Formula & Symmetry & System & Theory & Remark & Surface formation energy [J m⁻²] \\
\hline
trigonal MgZnSe$_{2}$(11-20) surface & P3m1, trigonal & 6.1 Å slab & AM05 & - & 0.4 \\
B2 NiMn(110) surface & - & 8.1 Å slab & WC & doubtful: it includes the strain energy of another functional's geometry & 2.3 \\
L12 Fe$_{3}$Ni(111) surface & Pm-3m, cubic & 6.1 Å slab & DFT-PBEsol & - & 2.6 \\
E-phase TiNiSi(010) surface & - & 3.6 Å slab & DFT (r2SCAN) & doubtful: it includes the strain energy of another functional's geometry & 2.4 \\
orthorhombic AlCu(001) surface & Pmmn, orthorhombic & 10.3 Å slab & PBE+D4 & doubtful: it includes the strain energy of another functional's geometry & 1.8 \\
c-BAs(110) surface & - & 13.5 Å slab & PET-MAD-S 1.6 (machine-learned potential) & - & 1.6 \\
monoclinic GaAl$_{3}$PAs$_{3}$(010) surface & Cm, monoclinic & 8.0 Å slab & SevenNet-0 (machine-learned potential) & - & 0.6 \\
LiYAlSi2 & Imm2 & (100) surface, 8.1 Å film & DFT-PBEsol & doubtful: it includes the strain energy of another functional's geometry & 1.1 \\
rhombohedral TiTaRu$_{4}$Al$_{2}$(11-20) surface & R-3m, rhombohedral & 10.7 Å slab & DFT (r2SCAN) & doubtful: it includes the strain energy of another functional's geometry & 2.7 \\
hexagonal CuBi(11-20) surface & P6$_{3}$/mmc, hexagonal & 4.3 Å slab & DFT-PBEsol & - & 0.6 \\
monoclinic MgCd$_{3}$S$_{2}$Se$_{2}$(010) surface & Cm, monoclinic & 6.3 Å slab & DFT-PBEsol & - & 0.4 \\
tetragonal LiAlO$_{2}$(001) surface & P4$_{1}$2$_{1}$2, tetragonal & 7.8 Å slab & DFT (LDA) & doubtful: it includes the strain energy of another functional's geometry & 1.8 \\
AgAl5 & P2/m & (001) surface, 6.9 Å film & EAM (force field) & - & 1.0 \\
CoWP & Pnma & (001) surface, 10.0 Å film & PET-OMAD-S (machine-learned potential) & - & 2.6 \\
rhombohedral InGaTe$_{2}$(11-20) surface & R-3m, rhombohedral & 6.3 Å slab & PW91 & - & 0.3 \\
orthorhombic Sn$_{2}$S$_{3}$Te(110) surface & Imm2, orthorhombic & 10.9 Å slab & PET-MAD-S 1.6 (machine-learned potential) & - & 0.3 \\